{"formula": "substitutional Si at the Ti site 4.2 Å below the Al-terminated γ-TiAl(110) surface", "case": "indices of the four-atom cell", "xc": "r²SCAN+rVV10 on rescaled rev-vdW-DF2 geometries", "remark": "the same calculation in rev-vdW-DF2 missed its lab check on pure metals; the slab may have a lower magnetic state", "Si-for-Ti substitution energy vs. solid silicon and titanium [eV]": 0.10}